| Crystal | Space group | Case | Method | Result |
|---|---|---|---|---|
| HfNbCN | R3m | - | PBEsol | average DOS within approximately ±0.4 eV of the Fermi level 0.317 states/eV per atom |
| Li2PNO2 | Cmc21 | - | r2SCAN+D4 | computed maximum gap around the Fermi energy 6.529 eV; computed HOMO-LUMO gap 6.529 eV |
| Ti2CN | R-3m | Mo substituting for Ti, 25% Mo | LDA | average DOS within approximately ±0.4 eV of the Fermi level 0.359 states/eV per atom |
| TiCuAl2 | P4/mmm | neutral Cu vacancy, 32-atom cell | LDA | average DOS within approximately ±0.4 eV of the Fermi level 0.493 states/eV per atom |
| LiO4Ti2 | No. 44 | - | r²SCAN | average DOS within approximately ±0.4 eV of the Fermi level 0.218 states/eV per atom |
| GaInS3 | No. 161 | - | PET-OMat-S (machine-learned potential) | transverse sound velocity vt of the polycrystalline aggregate 1.991 km s⁻¹; Debye temperature derived from elastic moduli 243.2 K |
| C5Pb2Si3 | No. 5 | - | LDA | CBM effective mass 0.31 m_0 |
| OSc2SeTe | No. 160 | - | PBE | average DOS within approximately ±0.2 eV of the Fermi level 0.167 states/eV per atom |
| AsGeSe | No. 52 | 2D form, 2-layer slab | PBE+D3(BJ) | electron affinity 3.93 eV |
| V(110) surface | No. 229 | 12.7 Å thick film | PBE | average DOS within approximately ±0.2 eV of the Fermi level 1.702 states/eV per atom |
| ordered In0.5Al0.5P0.5Sb0.5(11-20) surface | No. 156 | 6.4 Å thick film | PBEsol | γ_surf 0.42 J/m² |
| phenacite-type Ge3N4(0001) surface | - | 4.7 Å thick film | PBEsol | computed minimum vertical band gap 0.406 eV |
| ordered In0.5Al0.5N | No. 156 | neutral point defect N_i, 36-atom simulation cell | PBE+D3 | net magnetic moment of the simulation cell (spin only) 1 μ_B; largest local spin magnetic moment μ_spin 0.439 μ_B |
| Bi3Se4 | No. 166 | point defect S_Se (6-fold site), 25% S-doped | PBE+D3(BJ) | lattice parameter a 4.289 angstrom; length of lattice vector c 36.24 angstrom; mean distance between the dopant and its 6 nearest neighbours 2.965 angstrom; ΔV/V (per-atom volumes) -2.900 % |
| HfS4Sn(110) surface | No. 74 | 7.7 Å thick film | r²SCAN | electron affinity 5.22 eV |
| Ti2N2O | Cmc21 | (010) surface, 9.0 Å film | PBEsol | average nearest-neighbour interatomic distance 1.812 angstrom; separation of the film's two opposite outermost atomic planes 8.712 angstrom; minimum atomic pair distance r_min 1.752 angstrom |